crystal & symmetry & case & method & calculated band gap [eV] \\
\hline
Zn2SSe & P3m1 & - & WC & 1.35 \\
HgPb2SeTe2 & Imm2 & - & r2SCAN & 0.00 \\
Ca3ZnO4 & I4/mmm & - & DD-PBE0 & 4.97 \\
Ba2NBr & R-3m & - & r2SCAN & 1.31 \\
MoW3S4O4 & Pm & -3% uniaxial strain along [100], other dimensions held & r²SCAN+rVV10 & 1.07 \\
CaCd3F8 & Pm-3m & - & HSE06 & 5.65 \\
PbGeSi3 & R3m & on the lattice of SnGeSi3 & HSE06 & 0.00 \\
AlYN2 & P3m1 & -3% uniaxial strain along [1-100] & DD-RSH-CAM & 3.09 \\